Calculated properties

compound  symmetry  system  method  remark  E<sub>form</sub> [eV]
Sn<sub>5</sub>AgSr<sub>2</sub>  No. 107  neutral interstitial H, pure-element reservoirs, 32-atom supercell  r²SCAN  -  0.09
Al<sub>2</sub>V<sub>6</sub>C  No. 71  neutral vanadium-site vacancy (14-fold site), pure-element reservoirs, 36-atom supercell  HSE  doubtful: it includes the strain energy of another functional's geometry  3.83
Ir<sub>5</sub>Ta<sub>3</sub>  No. 65  neutral Ir-site vacancy (site 2 of 3), 32-site supercell, μ_Ir at the Ir-rich limit  HSE  doubtful: it includes the strain energy of another functional's geometry  3.38
LiAg3I4  I-42m  neutral I interstitial, 32-atom cell, from the pure elements  PET-MAD-S 1.6 (machine-learned potential)  -  0.91
ZnCd<sub>3</sub>S<sub>2</sub>Se<sub>2</sub>  No. 35  neutral Cd-site vacancy (site 1 of 2), pure-element reservoirs, 32-atom supercell  LDA  -  3.37
Ge<sub>4</sub>Si<sub>11</sub>C  No. 8  neutral Si-site vacancy (site 3 of 11), pure-element reservoirs, 32-atom supercell  PET-MAD-S 1.6 (machine-learned potential)  -  1.78
IrRhSrGe<sub>2</sub>  No. 119  neutral antisite Ge on the Rh sublattice, pure-element reservoirs, 25-atom supercell  rev-vdW-DF2  doubtful: it includes the strain energy of another functional's geometry  2.39
VZr<sub>2</sub>S<sub>4</sub>Te<sub>2</sub>  No. 8  neutral interstitial Li, pure-element reservoirs, 27-atom supercell  rVV10  -  -2.19
Cu<sub>4</sub>LaCa<sub>2</sub>Si<sub>4</sub>  No. 71  neutral Cu-site vacancy (4-fold site), pure-element reservoirs, 33-atom supercell  OFR2  doubtful: it includes the strain energy of another functional's geometry  1.18
UO2  Fm-3m  neutral O interstitial, 24-atom cell, O-rich  GGA-PBEsol  -  -2.03
Hg<sub>3</sub>S<sub>2</sub>F<sub>2</sub>  No. 199  neutral Hg-site vacancy, pure-element reservoirs, 28-atom supercell  TM  doubtful: it includes the strain energy of another functional's geometry  1.68
GaMg<sub>3</sub>Ca<sub>2</sub>  No. 166  neutral Mg-site vacancy, pure-element reservoirs, 24-atom supercell  GGA-PBEsol  -  0.99
GeSiCSn  No. 6  neutral Sn-site vacancy (site 2 of 2), pure-element reservoirs, 32-atom supercell  LDA  doubtful: it includes the strain energy of another functional's geometry  0.87
Zn<sub>2</sub>CdS<sub>2</sub>Se  No. 186  neutral S-site vacancy (next to 4 Zn), pure-element reservoirs, 48-atom supercell  r²SCAN  -  3.93
RuWTa<sub>2</sub>  No. 225  neutral W-site vacancy, pure-element reservoirs, 32-atom supercell  HSE  doubtful: it includes the strain energy of another functional's geometry  2.07
SnTeS<sub>4</sub>  -  neutral Te-site vacancy in a sheet, pure-element reservoirs, 36-atom supercell  PET-OMAD-S (machine-learned potential)  -  3.86
Mg3Cd2HgS6  Cm  neutral Mg vacancy (site 2 of 3), 36-atom cell, from the pure elements  SevenNet-0 (machine-learned potential)  -  4.93
Ga<sub>8</sub>P<sub>7</sub>As  No. 8  neutral P-site vacancy (site 7 of 7), pure-element reservoirs, 32-atom supercell  HSE  doubtful: it includes the strain energy of another functional's geometry  3.82
AlSr<sub>2</sub>GeAs  No. 2  neutral Al-site vacancy, pure-element reservoirs, 30-atom supercell  MS1  doubtful: it includes the strain energy of another functional's geometry  1.13
MnRb<sub>4</sub>Br<sub>6</sub>  No. 167  neutral interstitial H, pure-element reservoirs, 44-atom supercell  LDA  doubtful: it includes the strain energy of another functional's geometry  0.93
InGaSe2  P-6m2  neutral In-on-Se antisite (site 1 of 4), 48-atom cell, from the pure elements  optPBE-vdW  doubtful: it includes the strain energy of another functional's geometry  2.28
Fe<sub>5</sub>Ge  No. 164  neutral antisite Fe on the Ge sublattice, 36-site supercell, μ_Fe at the Fe-rich limit  PET-OMat-S (machine-learned potential)  -  -0.06
Ba<sub>2</sub>SiS<sub>4</sub>  No. 40  neutral Ba-site vacancy (11-fold site), pure-element reservoirs, 28-atom supercell  WC  doubtful: it includes the strain energy of another functional's geometry  7.78
Ca2AsI  R-3m  neutral I interstitial, 28-atom cell, from the pure elements  GGA-PBEsol  -  1.45